Simulation summary

LDA gives CdCuO2 (I-42d) a magnetic moment per atom of 0.20 Bohr magnetons per atom.
PBEsol gives MnPt2 (Immm) (remark: not the ground state) a magnetic moment per atom of 1.12 Bohr magnetons per atom.
OFR2 gives Ta3FeRh2 (P4/mmm) (at the lattice parameters of Hf3FeRh2) a magnetic moment per atom of 0.23 Bohr magnetons per atom.
r2SCAN predicts that Na2TiCrSe4 (P2/m) has a magnetic moment per atom of 0.50 Bohr magnetons per atom.
LDA gives gamma-nickel orthosilicate (+1.6% biaxial strain parallel to (110)) a magnetic moment per atom of 0.57 Bohr magnetons per atom.
LDA gives AgLaCoAl2 (P4/mmm) (on the lattice of MgLaCoAl2) a magnetic moment per atom of 0.00 Bohr magnetons per atom.
optB88-vdW gives CoCu5 (P4/mmm) (+0.75% uniaxial strain parallel to [001]) a magnetic moment per atom of 0.26 Bohr magnetons per atom.
HSE06 predicts that CsCl-type cobalt monosilicide (Pm-3m) (+0.5% uniaxial strain parallel to [001]) has a magnetic moment per atom of 0.47 Bohr magnetons per atom.
BLYP gives CoMn7 (Fm-3m) (at the lattice parameters of CoNi7) a magnetic moment per atom of 0.00 Bohr magnetons per atom.
HSEsol predicts that CaHgNi4 (F-43m) (remark: doubtful: the run may have ended in a false, metastable or unconverged electronic or spin state) has a magnetic moment per atom of 0.30 Bohr magnetons per atom.
HSEsol gives TmZn2 (Imma) a magnetic moment per atom of 0.69 Bohr magnetons per atom.
r2SCAN+rVV10 gives Ti2MnFePt4 (Cmmm) a magnetic moment per atom of 0.83 Bohr magnetons per atom.